1. low-cristobalite SiO2(101) (single-silanol coverage: 4.9 nm⁻²), band of the Si-O stretch of OH bonded to Hf and Si (one mode per cell) at the reacting site after the step O-H* + Hf(OMe)4 → O-Hf(OMe)3* + MeOH, 1.6 nm² cell: DFT-PBEsol (remark: the product may have lower forms) avg. bond length (stretching bonds) 1.672 Å